Q: What does HSE give for the (010) HgCd4SeTe4 surface in Cm, No. 8 (thickness t = 9.1 Å)?
A: The calculated band-gap energy is 1.9 eV.

Task: estimate the HISS result for stannite-type SnCdCu2Te4 (remark: doubtful).
Answer: calculated maximum gap around the Fermi energy 1.149 eV

Q: What does GGA-PBEsol give for Pd on the Cu site in ZnCu2Y3Mg3 in P31m, No. 157 (1 of 6 replaced)?
A: The DOS near EF (about ±0.4 eV) is 0.768 states/eV per atom.

Q: What does BEEF-vdW give for the (11-20) surface of BaLaPd2Ga2 in P-3m1 (9.0 Å film) (remark: doubtful)?
A: The DOS near EF (about ±0.2 eV) is 0.771 states/eV per atom.

Q: What does HSE give for a (001)-oriented surface of BaSO4 (barium sulfate) in Pnma, No. 62 (thickness t = 10.7 Å)?
A: The calculated band-gap energy is 6.8 eV.

Task: estimate the HSE result for neutral Mg on the Ga site in Ga2PdY3Mg3 in P31m, No. 157 (27-atom supercell, referenced to the pure elements) (remark: doubtful: it includes the strain energy of another functional's geometry).
Answer: ΔEf 1.9 eV

Q: What does SevenNet-0 (machine-learned potential) give for a neutral Mo self-interstitial in MoWS3Te in R3m, No. 160 (24-atom supercell, referenced to the pure elements) (remark: doubtful: it includes the strain energy of another functional's geometry)?
A: The ΔEf is 2.4 eV.

Q: What does GGA-PBEsol give for Zn4Cu2Mg in R-3m, No. 166 (remark: without LO-TO splitting)?
A: The highest-frequency Γ mode without LO–TO splitting is 312 1/cm.

Q: What does PET-OMat-S (machine-learned potential) give for Cr on the Ge site in NiPdGe in P4/nmm, No. 129 (1 of 8 replaced)?
A: The substitution energy is 2.3 eV.

Q: What does r²SCAN give for Pt2CoGe4 in C2/m, No. 12?
A: The minimum distance between any two atoms is 2.387 angstrom.

Q: What does LAK give for Zr2SeTe3 in Pm, No. 6?
A: The DOS near EF (about ±0.4 eV) is 0.190 states/eV per atom.

Task: estimate the r²SCAN result for the neutral W vacancy (6-fold site) in W3B2 in P4/mbm, No. 127 (30-atom host supercell, W-rich regime).
Answer: ΔEf 1.8 eV

Q: What does GGA-PBEsol give for the neutral B vacancy (3-fold site) in Co2TiB4 in Immm, No. 71 (35-atom supercell, referenced to the pure elements)?
A: The ΔEf is 2.5 eV.

Q: What does GGA-PBEsol give for Pb on the In site in InNbO4 (indium niobate) in C2/m, No. 12 (1 of 6 replaced)?
A: The total spin magnetic moment of the cell is 1 μB and the largest atomic spin magnetic moment is 0.170 μB.

Task: estimate the PET-OMat-S (machine-learned potential) result for MoHfO4 in I41/amd, No. 141.
Answer: elastic stiffness constant C44 99.32 GPa, Hill-averaged Poisson ratio 0.276, speed of sound (longitudinal, polycrystalline) 7.070 km s⁻¹, speed of sound (shear waves, polycrystal) 3.931 km s⁻¹ and Debye temperature from elastic constants 592.1 K

Q: What does r²SCAN give for the (110) surface of Si2C in I41/amd (5.7 Å film)?
A: The work function Φ is 5.1 eV.